We ran HSE06 ΔSCF on r²SCAN geometries on a Ga atom (neighbours O at 1.87, 1.89, 2.05 and 2.12 Å; H at 1.56 Å; nearest metal Zn at 2.89 Å; 1.56 Å from the defect) at an O vacancy holding one H (charge -1; as H on metal; the missing O was bonded to 1 In and 3 Ga; nearest metals Ga at 2.0 Å, Ga at 2.2 Å, Ga at 2.5 Å, In at 2.5 Å and In at 2.9 Å) in InGaZnO₄ (amorphous) (remark: not checked against measurements; a learned potential made the glass; metals trap two of the electrons, and in HSE06 such forms are almost never as stable as charge +1; without the cell's charged background, about 0.2 eV higher per unit of positive charge) and found that its core-level Ga 2p binding-energy shift (relative to its element's mean in the defect-free film) is -0.40 eV.